First-principles data

Compound & Symmetry & Functional & Result \\
\hline
MgZn$_{2}$Cr$_{3}$O$_{8}$ & R$\bar{3}$m & r2SCAN+U & size of the Zn NMR quadrupolar coupling C$_{Q}$ 2.02 MHz; highest Zn NQR frequency 0.606 MHz; zz component of the Cr electric-field-gradient tensor in its principal axis system -2.10 ×10²¹ V/m²; η of the EFG at Cr 0.94; size of the Cr NMR quadrupolar coupling C$_{Q}$ 7.62 MHz; highest Cr NQR frequency 4.33 MHz \\
C14H28N2O12Zn & P-1 & r2SCAN+rVV10 & size of the Zn NMR quadrupolar coupling C$_{Q}$ 14.0 MHz; highest Zn NQR frequency 4.07 MHz \\